First-principles data

According to r²SCAN molecular dynamics, a recoiling Al atom in Al2O3 (corundum structure, bonded to 6 O, 190-atom cell at 0 K, kicked along [1 -0.81 -0.19 -0.49], 39° from pointing at a bonded neighbour, on a line that passes 0.7 Å from the Al atom 3.1 Å ahead, one trajectory after a recoil of 56.3 eV) (remark: there may be one vacancy fewer) has a residual Al vacancy count of 2 and a residual O vacancy count of 0.00.